Q: What does HSE06 hybrid DFT give for Tl2HfSe3 (P21/m)?
A: The calculated band-gap energy is 1.03 eV.

Q: What does r2SCAN meta-GGA give for rhombohedral TlMn3AlO8 (R-3m, #166)?
A: The calculated band-gap energy is 2.16 eV.

Q: What does r2SCAN meta-GGA give for cubic Ti3CuC (Pm-3m, #221)?
A: The calculated band-gap energy is 0.00 eV.

Task: estimate the HSE06 hybrid DFT result for Ag2GeTe3 (Cmc21).
Answer: calculated band-gap energy 0.70 eV
Measurements on Ag2GeTe3 (phase not stated) find a band gap of 0.25 eV (electrical).

Q: What does r2SCAN+rVV10 give for rhombohedral CaSnSe2 (R-3m, #166)?
A: The calculated band-gap energy is 1.21 eV.

Q: What does DD-r2SCANH with spin-orbit coupling give for Au2IBr (Cmme)?
A: The calculated band-gap energy is 2.41 eV.

Task: estimate the HSE06 hybrid DFT result for tetragonal Na2Li2Si3O8 (I-4, #82).
Answer: calculated band-gap energy 6.19 eV

Task: estimate the r2SCAN meta-GGA result for K2PbNi2(CN)4 (Fmm2).
Answer: calculated band-gap energy 0.25 eV

Task: estimate the r2SCANh result for triclinic CaCdB2O5 (P1, #1).
Answer: calculated band-gap energy 4.65 eV

Q: What does GW (G0W0 from r2SCAN) give for rock salt rubidium bromide (Fm-3m, #225) (start: r²SCAN)?
A: The calculated band-gap energy is 7.41 eV.
Experiment gives it a band gap of 7.7 eV (single crystal).

Q: What does HSE06 hybrid DFT give for cubic CsLi2Bi (Fm-3m, #225)?
A: The calculated band-gap energy is 1.07 eV.

Q: What does HSE06 hybrid DFT give for stannite Cu2ZnSiTe4 (I-42m, #121)?
A: The calculated band-gap energy is 1.04 eV.
In the lab, it shows a band gap of 1.47 eV (stannite, 300 K, direct).

Q: What does HSEsol give for tetragonal ordered K1.5Na0.5S (P4/nmm, #129)?
A: The calculated band-gap energy is 3.25 eV.

Q: What does HSE06 hybrid DFT give for cubic Cs2NaMoF6 (Fm-3m, #225)?
A: The calculated band-gap energy is 4.52 eV.

Task: estimate the HSE06 hybrid DFT result for rhombohedral SrPtO3 (R-3, #148).
Answer: calculated band-gap energy 3.07 eV

Q: What does HSEsol give for tetragonal Be5Ga4B6S20 (I-4, #82)?
A: The calculated band-gap energy is 3.57 eV.